Computed values

compound & symmetry & method & result \\
\hline
BiIrZr & F$\bar{4}$3m, no. 216 & PET-OMAD-S (machine-learned potential) & longitudinal speed of sound in a polycrystal 3.886 km/s; transverse speed of sound in a polycrystal 1.843 km/s; elastic Debye temperature 220.5 K \\
CdMgTe$_{2}$ & Pmc2$_{1}$, no. 26 & WC & calculated band gap 1.4 eV \\